Calculated properties

stannite CuZn2InSe4; r²SCAN; electrons per atom (filled shells, In 5p): 1.6; electrons per atom (filled shells, Se 4p): 4.9; band centre from the valence band top (filled shells, Se 4p): -3.32 eV